With r²SCAN+U, we obtain for trigonal Ni4Pd2O9 (P-3c1) a plasma frequency of 1.02 eV, a rms Fermi velocity of 1.38 ×10⁵ m/s, a resistivity times mean free path of 69.1 ×10⁻¹⁶ Ω m², a lowest plasma frequency of 1.01 eV, a highest plasma frequency of 1.02 eV and a resistivity times mean free path along best axis of 67.7 ×10⁻¹⁶ Ω m².
With r2SCAN meta-GGA, we obtain for orthorhombic Ag5Au6Sn (Immm) a plasma frequency of 6.84 eV, a rms Fermi velocity of 10.8 ×10⁵ m/s, a resistivity times mean free path of 11.7 ×10⁻¹⁶ Ω m², a lowest plasma frequency of 6.72 eV, a highest plasma frequency of 6.95 eV and a resistivity times mean free path along best axis of 11.0 ×10⁻¹⁶ Ω m².
With r2SCAN meta-GGA, we obtain for orthorhombic CaAlB14 (Imma) a plasma frequency of 2.58 eV, a rms Fermi velocity of 5.33 ×10⁵ m/s, a resistivity times mean free path of 40.7 ×10⁻¹⁶ Ω m², a lowest plasma frequency of 2.12 eV, a highest plasma frequency of 2.97 eV and a resistivity times mean free path along best axis of 29.1 ×10⁻¹⁶ Ω m².
Calculations on Ca2Cu7Al3 (P2/m) with r2SCAN meta-GGA yield a plasma frequency of 5.76 eV, a rms Fermi velocity of 6.71 ×10⁵ m/s, a resistivity times mean free path of 10.9 ×10⁻¹⁶ Ω m², a lowest plasma frequency of 4.88 eV, a highest plasma frequency of 6.68 eV and a resistivity times mean free path along best axis of 8.41 ×10⁻¹⁶ Ω m².